Calculated properties

Q: What does r²SCAN+rVV10 give for the reaction AcOH* → AcOH at a full inhibitor layer of acetic acid (bound by AcOH + OH* → C2H3O2* + H2O; 3.9 per nm²) on a-Ta$_{2}$O$_{5}$ with a surface OH coverage of 4.7 per nm² (1.27 nm² supercell) (remark: an unconfirmed saddle; one patch of a glass that a learned potential made; the saddle may be that of another motion; the slab has a lower form)?
A: The O-Ta distance at the transition state (a bond that the reaction breaks) is 3.40 Å and the lower bound on the transition state's imaginary frequency is 37 cm-1.